Within SOGGA, BiSnCu2 (space group P-3m1) (remark: doubtful: it includes the strain energy of another functional's geometry) is found to have an E_form of 0.0 eV atom⁻¹.
Sr4CuAg3Zn2 (space group Cm) was studied in r2SCAN, where its E_form equals -0.2 eV atom⁻¹.
A sheet of HfS2Br2 (space group C2/m) (1 layer) was studied in LDA (remark: doubtful: it includes the strain energy of another functional's geometry), where its E_form equals -1.4 eV atom⁻¹.
Within rVV10, MoTaS4 (space group Pmma) is found to have an E_form of -1.1 eV atom⁻¹.
ordered Hf0.25Zr0.5Ti0.25Se2 (space group C2/m) was studied in LDA (remark: doubtful: it includes the strain energy of another functional's geometry), where its E_form equals -1.3 eV atom⁻¹.
Within SevenNet-0 (machine-learned potential), Sc2N (space group R-3m) is found to have an E_form of -1.4 eV atom⁻¹.
SnRhY2 (space group P21/m) was studied in r2SCAN+D3(BJ), where its E_form equals -0.9 eV atom⁻¹.
Within HSE06, BiScO3 (space group P21/c) is found to have an E_form of -2.4 eV atom⁻¹.
Within PET-OMat-S (machine-learned potential), Mn3Cr2V (space group P4/mmm) is found to have an E_form of -0.1 eV atom⁻¹.
Ir3Nb (space group Pm-3m) was studied in PBEsol, where its E_form equals -0.6 eV atom⁻¹.
Within LDA, Zr8Ga3Co (space group P422) (remark: doubtful: it includes the strain energy of another functional's geometry) is found to have an E_form of -0.4 eV atom⁻¹.
inverse Heusler GaNiFe2 was studied in N12 (remark: doubtful: it includes the strain energy of another functional's geometry), where its E_form equals -0.3 eV atom⁻¹.
Within PBEsol, Al7Ga2W2 (space group C2/m) is found to have an E_form of -0.1 eV atom⁻¹.
IrTi4Zr (space group C2/m) was studied in BEEF-vdW (remark: doubtful: it includes the strain energy of another functional's geometry), where its E_form equals -0.3 eV atom⁻¹.
Within LDA, CuAu2Ti (space group P4/mmm) (remark: doubtful: it includes the strain energy of another functional's geometry) is found to have an E_form of -0.3 eV atom⁻¹.
Within vdW-DF, CrRb2CsF6 (space group Fm-3m) (remark: doubtful: it includes the strain energy of another functional's geometry) is found to have an E_form of -3.1 eV atom⁻¹.
Ga4CdSb4S (space group R3m) was studied in MACE-MPA-0+D3(BJ) (machine-learned potential), where its E_form equals -0.2 eV atom⁻¹.
Within MACE-MPA-0 (machine-learned potential), Zn7S3Te4 (space group Imm2) is found to have an E_form of -0.6 eV atom⁻¹.
Rh4Pt5 (space group I4/mmm) was studied in PBEsol, where its E_form equals 0.0 eV atom⁻¹.
Within HSE06+D3(BJ), a 2D slab of AsSeCl (space group P3m1) (1-layer slab) (remark: doubtful: it includes the strain energy of another functional's geometry) is found to have an E_form of -0.3 eV atom⁻¹.
InIr2W (space group P4/mmm) was studied in SevenNet-0 (machine-learned potential), where its E_form equals -0.1 eV atom⁻¹.
Ti2TaNbRu2Al10 (space group I4/mmm) was studied in SOGGA, where its E_form equals -0.3 eV atom⁻¹.
VTeSe4 (space group P-1) was studied in r2SCAN+rVV10 (remark: doubtful: it includes the strain energy of another functional's geometry), where its E_form equals -0.4 eV atom⁻¹.
HfZrSSe3 (space group Cm) was studied in r2SCAN+rVV10 (remark: doubtful: it includes the strain energy of another functional's geometry), where its E_form equals -1.6 eV atom⁻¹.
Within BEEF-vdW, RhPoBr (space group C2/m) is found to have an E_form of -0.4 eV atom⁻¹.
ordered W0.75Mo0.25SeTe (space group Pm) was studied in rev-vdW-DF2, where its E_form equals -0.3 eV atom⁻¹.
InTi3 (space group Pmmn) was studied in r2SCAN, where its E_form equals -0.2 eV atom⁻¹.
AgOF (space group C2/m) was studied in r2SCAN+D3(BJ), where its E_form equals -0.6 eV atom⁻¹.
Within rVV10, a 2D slab of Pt2VS4Te2 (space group C2/m) (1-layer slab) is found to have an E_form of -0.3 eV atom⁻¹.
RuBa3Sb2O6 (space group P-3m1) was studied in PBEsol, where its E_form equals -1.8 eV atom⁻¹.
Zr2MoN3 (space group C2/m) was studied in r2SCAN, where its E_form equals -1.4 eV atom⁻¹.
In experiments on SnCu3 (ε), the formation enthalpy is -30 kJ/mol. SnCu3 (space group P63/mmc) was studied in MACE-MPA-0 (machine-learned potential), where its E_form equals 0.0 eV atom⁻¹.